First-principles data

Task: estimate the r2SCAN+U result for triclinic copper manganese oxide (Cu5Mn2O10) (P-1).
Answer: 44 component of the elastic stiffness tensor in Voigt notation 43.6 GPa, 55 component of the elastic stiffness tensor in Voigt notation 43.6 GPa, 66 component of the elastic stiffness tensor in Voigt notation 56.9 GPa, 14 component of the elastic stiffness tensor in Voigt notation 4.2 GPa, 15 component of the elastic stiffness tensor in Voigt notation 28.5 GPa and 16 component of the elastic stiffness tensor in Voigt notation 24.9 GPa

Q: What does r2SCAN give for tetragonal erbium platinum silicide (ErPt2Si2) (P4/nmm)?
A: The interband contribution to ε_2 at 3 eV is 10 and the interband contribution to ε_2 at 5 eV is 8.8.

Q: What does r2SCAN give for SrRh2Si (P63/mmc)?
A: The orbital-resolved DOS at E_F for Sr 4d (eV⁻¹ per Sr atom) is 0.24, the orbital-resolved DOS at E_F for Rh 4d (eV⁻¹ per Rh atom) is 0.43 and the orbital-resolved DOS at E_F for Si 3p (eV⁻¹ per Si atom) is 0.40.

Task: estimate the r2SCAN result for orthorhombic magnesium manganese tin sulfide (MgMnSnS4) (Imma).
Answer: bulk elastic modulus 68 GPa

Q: What does r2SCAN give for monoclinic rubidium terbium dysprosium oxide (Rb3Tb2DyO6) (C2/m)?
A: The average Bader charge of Rb is 0.81 e, the average Bader charge of Tb is 2.12 e, the average Bader charge of Dy is 2.12 e and the average Bader charge of O is -1.46 e.

Task: estimate the r2SCAN result for tetragonal Fe-Pt-In compound Fe2Pt9In (P4/mmm).
Answer: In 5p electron count per atom (filled states) 2.1 and band center ε_5p − E_F of occupied In states -4.73 eV

Q: What does r2SCAN give for tetragonal Fe-Rh-In compound Fe4Rh5In (P4/mmm)?
A: The orbital-resolved DOS at E_F for Fe 3d (eV⁻¹ per Fe atom) is 0.85, the orbital-resolved DOS at E_F for Rh 4d (eV⁻¹ per Rh atom) is 0.24, the orbital-resolved DOS at E_F for In 5s (eV⁻¹ per In atom) is 0.014 and the orbital-resolved DOS at E_F for In 5p (eV⁻¹ per In atom) is 0.18.

Task: estimate the r2SCAN result for cubic manganese ruthenium rhodium antimonide (MnRuRhSb) (F-43m).
Answer: plasma frequency 4.05 eV, r.m.s. Fermi speed 5.08 ×10⁵ m/s, ρλ 18.2 ×10⁻¹⁶ Ω m² and charge-current spin polarization P_j 92 %

Task: estimate the r2SCAN result for rhombohedral Al2(CN2)3 (R-3c).
Answer: energy separation ΔE to the next valence band 0.00 eV

Q: What does r2SCAN give for orthorhombic yttrium tungsten carbide (Y5W2C7) (Cmmm)?
A: The density of states at the Fermi level with spin-orbit coupling is 0.18 per eV per atom and the cohesive energy including spin-orbit coupling is 6.83 eV/atom.

Task: estimate the r2SCAN result for tetragonal Ca-Mg-Ag-Sn compound Ca2MgAg3Sn4 (P-4m2).
Answer: reflectivity for light of wavelength 450 nm 52 %, reflectivity for light of wavelength 550 nm 47 %, reflectivity for light of wavelength 633 nm 53 % and reflectivity for light of wavelength 650 nm 54 %

Task: estimate the r2SCAN+rVV10 result for monoclinic Pb2HgS2I2 (C2/m).
Answer: V/N 31.9 Å³ per atom

Q: What does HSE06 give for monoclinic barium zirconium fluoride (BaZr2F10) (C2/c)?
A: The calculated smallest direct band-gap energy E_g,dir is 8.30 eV and the calculated SOC-corrected band gap is 8.29 eV.

Task: estimate the r2SCAN result for LaScMg2 (Fm-3m).
Answer: formation energy per atom -0.07 eV/atom

Q: What does r2SCAN+U shifted to the HSE06 gap give for trigonal Li2MnF6 (lithium hexafluoromanganate(IV)) (P-3m1)?
A: The threshold energy for direct absorption of 1 per micrometer is 5.43 eV, the calculated absorption onset relative to the band gap is 0.30 eV, the threshold energy for direct absorption of 10 per micrometer is 5.63 eV, the coefficient of direct absorption for 589 nm light is 0.00 per μm and the theoretical maximum power conversion efficiency of a 0.5 μm thick solar cell from direct absorption is 0.0 %.

Q: What does r2SCAN give for monoclinic potassium lithium vanadium oxide (K2LiVO4) (C2/m)?
A: The rate of change of the band gap with pressure is 16.2 meV/GPa, the calculated bandgap volume deformation potential α_V is -0.64 eV, the calculated dE_g^dir/d ln V is -0.63 eV and the B is 39.9 GPa.